1. GaN/a-Al$_{0.5}$In$_{0.5}$O$_{1.29}$N$_{0.14}$ interface: r²SCAN (remark: a learned potential made the glass) relative permittivity of the insulating film at optical frequencies 3.817